DFT results

theta-aluminium oxide (C2/m, no. 12), (001) face, 10.9 Å thin film
functional: PBE+D4
remark: doubtful: it includes the strain energy of another functional's geometry
E$_{surf}$: 1.82 J/m²
measured: Al2O3 (phase not stated): mean surface energy 0.9 J/m²

rocksalt magnesium monosulfide (Fm-3m, no. 225), (001) face, 10.4 Å thin film
functional: AM05
VBM depth below vacuum: 5.40 eV

Ge$_{2}$NiPd (Pmc2$_{1}$, no. 26), (010) face, 6.0 Å thin film
functional: PBEsol
E$_{surf}$: 1.67 J/m²

Cd$_{2}$Hg$_{2}$SeTe$_{3}$ (Cm, no. 8)
functional: Stillinger-Weber (force field)
G$_{VRH}$: 18.45 GPa
E$_{VRH}$: 48.65 GPa
max. Γ phonon freq. (computed cell): 222.3 cm-1
mixing energy relative to Cd$_{4}$SeTe$_{3}$ and Hg$_{4}$SeTe$_{3}$ in the Cm structure: -0.683 meV per atom
ν$_{H}$: 0.319
longitudinal sound speed in the polycrystalline material: 3.147 km/s

PbSn (Cm, no. 8)
functional: PBEsol
average volume per atom: 38.1 Å3/atom

calcium difluoride (Pnma, no. 62), (010) face, 5.5 Å thin film
functional: HSE06@PBE
theoretical bandgap: 8.89 eV
measured: bulk CaF2 (Fm-3m): band gap 11.92 eV

CsGaS$_{2}$-mC16, (100) face, 10.7 Å thin film
functional: PBE
VBM depth below vacuum: 4.98 eV

Al$_{2}$LiNi (Fm-3m, no. 225)
functional: PBEsol
theoretical bandgap: 0.00 eV

titanium monosilicide, (001)-oriented film, t ≈ 10 Å, outermost Si atoms replaced with V
functional: PBEsol
electron work function: 3.67 eV

Cl$_{8}$HfZr (P2, no. 3)
functional: LDA
B$_{0}$: 20 GPa

ScZnInO4 (R3m), Au substituting for Zn, 1 in 4
functional: PBEsol
ΔE$_{sub}$: 4.34 eV

Ag$_{4}$BrCl$_{3}$ (Pm-3m, no. 221)
functional: B3LYP
remark: doubtful: it includes the strain energy of another functional's geometry
mixing energy relative to AgCl and AgBr in the Fm-3m structure: 3.534 meV per atom

Si$_{4}$TaTi (F222, no. 22)
functional: r2SCAN
average volume per atom: 14.2 Å3/atom

C$_{5}$Si$_{4}$Ta (P3m1, no. 156), Ti on the Ta site, 1 out of 4
functional: PBEsol
lattice parameter a: 3.131 Å
unit cell dimension c: 13.01 Å
mean distance between the dopant and its 4 nearest neighbours: 2.024 Å
relative change in volume per atom: -0.572 %

SSeSn (Pm, no. 6), two-dimensional (2D) nanosheet, 1 monolayer
functional: HSE06@PBE
VBM depth below vacuum: 6.57 eV

Nb2AsP (Pc), (010) surface, 14.3 Å film
functional: HSEsol
remark: doubtful: the step to a band edge, which was taken from another method's bands, may not hold here
theoretical minimum direct band gap: 0.272 eV

Ga2Al2P3As (Amm2)
functional: PBE
lattice parameter a: 3.937 Å
b-axis length: 7.871 Å
unit cell dimension c: 11.11 Å

FHNa$_{2}$ (P4/mmm, no. 123), (110) face, 4.7 Å thin film
functional: HSE06@PBE
conduction band minimum below the vacuum level: 0.71 eV

YSc2In2N5 (Immm)
functional: PBEsol
remark: doubtful
average electron effective mass: 0.63 m₀

ScGaBi2O6 (R3)
functional: MS2
theoretical bandgap: 3.09 eV

Ag3SbSe3 (R3c)
functional: LAK
remark: doubtful: it includes the strain energy of another functional's geometry
formation energy: -0.23 eV/atom

NaMgAs (P4/nmm), Se substituting for As, 1 in 8
functional: PBE
lattice parameter a: 4.436 Å
unit cell dimension c: 7.242 Å
mean distance between the dopant and its 9 nearest neighbours: 3.091 Å
relative change in volume per atom: 1.489 %

As$_{5}$In$_{6}$P (Cm, no. 8), neutral As vacancy (site 5 of 5), 36-site supercell, all Δμ = 0 relative to the elemental phases
functional: r2SCAN+D3(BJ)
remark: doubtful: it includes the strain energy of another functional's geometry
defect formation enthalpy ΔH$_{f}$: 3.03 eV

HfO$_{8}$Ta$_{2}$Zr (I-4, no. 82)
functional: MACE-MPA-0 (machine-learned potential)
remark: doubtful: the cell and its end members may not have kept one structure
mixing energy relative to HfZr$_{3}$O$_{8}$ and HfTa$_{3}$O$_{8}$ in the I-42m structure: -42.68 meV per atom

Al$_{4}$Cu$_{15}$ (P4/mmm, no. 123)
functional: PBE
DOS within ~0.4 eV of E$_{F}$: 0.319 states/eV per atom

HfTi$_{2}$ (C2/m, no. 12), (100) face, 10.6 Å thin film
functional: PBE
DOS within ~0.2 eV of E$_{F}$: 1.387 states/eV per atom

tetragonal LaC2 (I4/mmm), neutral O interstitial, 24-atom cell
functional: WC
DOS within ~0.4 eV of E$_{F}$: 0.265 states/eV per atom

geikielite (magnesium titanium trioxide), (11-20) face, 5.1 Å thin film
functional: LDA+U
VBM depth below vacuum: 6.94 eV

AlInN$_{4}$Sc$_{2}$ (C2/m, no. 12)
functional: LDA
remark: doubtful: it includes the strain energy of another functional's geometry
formation energy: -1.68 eV/atom

CNTi$_{3}$W (Imm2, no. 44), (010) face, 4.3 Å thin film
functional: r2SCAN+SOC
electron work function: 3.51 eV

As$_{2}$GaIn$_{2}$Sb (P3m1, no. 156), Al on the Ga site, 1 out of 4
functional: HSEsol
theoretical energy separation between the highest filled and lowest empty states: 0.192 eV

CoGe$_{3}$Pd$_{2}$Ti$_{3}$ (Amm2, no. 38), (110) face, 7.1 Å thin film
functional: PBE
electron work function: 4.14 eV